compound & symmetry & theory & result \\
\hline
PdAsP & Cc & r²SCAN, of the electrons alone, at long wavelengths & refractive index 4.410; optical birefringence 0.588 \\
RbAuS & Cmcm & r²SCAN, of the electrons alone & refractive index 2.039 \\